Calculations on K2RbAuBr2 (space group Imm2) with LAK yield a computed band gap of 3.60 eV.
With r²SCAN+SOC, we obtain for the (001) surface of Ti5NbRu6 (space group Immm) (6.5 Å film) a computed band gap of 0.00 eV.
With DFT-LDA, we obtain for a slab cut parallel to the (110) plane of HfPdCu (about 7 Å thick, with Co for the outermost Cu) a computed band gap of 0.00 eV.
With PBEsol+D3, we obtain for Mg3ZnCd2Se3Te3 (space group Cm) a computed band gap of 1.29 eV.